Simulation summary

With DFT-r2SCAN, we obtain for Va_Zr^{0} in ordered Hf0.5Zr0.5O2 in #88 (24-atom cell) a net spin moment of the cell of 3.999 μB and a largest spin moment on one atom of 0.670 μB.
With DFT-r2SCAN, we obtain for Va_N^{0} (site 3 of 3) in Ga5AlN5As in #143 (36-atom cell) a net spin moment of the cell of 1 μB and a largest spin moment on one atom of 0.133 μB.
With r2SCAN0, we obtain for Va_V^{0} in Ti2VO6 in #136 (36-atom cell) (remark: doubtful) a net spin moment of the cell of 1 μB.
Calculations on Va_In^{0} (site 3 of 3) in ordered In0.5Al0.5P in #25 (24-atom cell) with DFT-r2SCAN (remark: doubtful) yield a net spin moment of the cell of 2.948 μB and a largest spin moment on one atom of 0.293 μB.
With DFT-PBEsol, we obtain for Ti_Y in SrYF5 in #15 (1 in 4) a net spin moment of the cell of 1 μB and a largest spin moment on one atom of 0.794 μB.
With r2SCAN+rVV10, we obtain for Co substituting for Cr in TlCrO2Cl2 in Pmm2 (1 in 4) a net spin moment of the cell of 11 μB and a largest spin moment on one atom of 2.510 μB.
Calculations on Pt substituting for Cu in 2H-ScCuO2 in P63/mmc (1 in 8) with DFT-r2SCAN yield a net spin moment of the cell of 1 μB and a largest spin moment on one atom of 0.257 μB.
Calculations on Cu_S (site 2 of 3) in V5S8 in #12 (1 in 16) with vdW-DF2 (remark: doubtful: the moment doesn't fit the electron count, so bands are partly filled on this k-mesh) yield a net spin moment of the cell of 13.29 μB and a largest spin moment on one atom of 1.620 μB.
Calculations on Zr_Gd (3-fold site) in Gd3CI3 in #11 (1 in 12) with HISS yield a net spin moment of the cell of 80.21 μB and a largest spin moment on one atom of 7.154 μB.
Calculations on Pb_In (site 1 of 2) in HgIn2Se2Te2 in #5 (1 in 10) with DFT (LDA) (remark: doubtful) yield a net spin moment of the cell of 0.494 μB and a largest spin moment on one atom of 0.110 μB.
With MGGAC, we obtain for Mo_Sn in SnS2 in #227 (1 in 16) a net spin moment of the cell of 2.011 μB and a largest spin moment on one atom of 1.661 μB.
Calculations on Sn_Sb in CdAlSbSe in #160 (1 in 16) with DFT-r2SCAN (remark: doubtful) yield a net spin moment of the cell of 0.500 μB and a largest spin moment on one atom of 0.062 μB.
Calculations on Co_B in Tl3BS3 in #11 (1 in 4) with r2SCAN+rVV10 yield a net spin moment of the cell of 4 μB and a largest spin moment on one atom of 2.454 μB.
Calculations on S_Cl (site 1 of 2) in Rb2ReFCl5 in #107 (1 in 20) with r2SCAN+D3(BJ) yield a net spin moment of the cell of 9 μB and a largest spin moment on one atom of 1.601 μB.
With MGGAC, we obtain for Ge_Ga in Ga3VO7 in #160 (1 in 9) a net spin moment of the cell of 0.980 μB and a largest spin moment on one atom of 0.950 μB.
Calculations on As_Se in ordered GeS1.5Se0.5 in #8 (1 in 6) with DFT-r2SCAN yield a net spin moment of the cell of 1 μB and a largest spin moment on one atom of 0.450 μB.
Calculations on Be substituting for Si in Fe3Si in Fm-3m (1 in 8) with r2SCAN+rVV10 (remark: doubtful) yield a net spin moment of the cell of 52.67 μB.
Calculations on Re substituting for Nb in wolframite-type ScNbO4 in P2/c (25% Re) with DFT-r2SCAN yield a net spin moment of the cell of 2 μB and a largest spin moment on one atom of 1.023 μB.
With DFT-PBEsol, we obtain for Mo_Al in Al2O3 in #60 (6.25% Mo) (remark: doubtful: the cell isn't fully relaxed) a net spin moment of the cell of 3 μB and a largest spin moment on one atom of 1.739 μB.
Calculations on Zn_Ga in GaB4As5 in #8 (1 in 5) with PBEsol+D3(BJ) (remark: doubtful: the moment doesn't fit the electron count, so bands are partly filled on this k-mesh) yield a net spin moment of the cell of 0.578 μB and a largest spin moment on one atom of 0.059 μB.
With r2SCAN+SOC, we obtain for Nb_In in cubic InAs in #216 (25% Nb) a net spin moment of the cell of 1.932 μB, a largest spin moment on one atom of 1.308 μB and a largest orbital moment on one atom, in size of 0.042 μB.
Calculations on Va_Ti^{0} (site 1 of 3) in LiTi3O6 in #146 (40-atom cell) with DFT-r2SCAN yield a net spin moment of the cell of 0.000 μB and a largest spin moment on one atom of 0.000 μB.
With r2SCAN+rVV10, we obtain for Ni_Mn in LaMnO3 in #62 (1 in 8) a net spin moment of the cell of 29 μB and a largest spin moment on one atom of 3.696 μB.
Calculations on Al_i^{0} in CaAlAsO in #186 (32-atom cell) with B1WC (remark: doubtful) yield a net spin moment of the cell of 0.499 μB and a largest spin moment on one atom of 0.023 μB.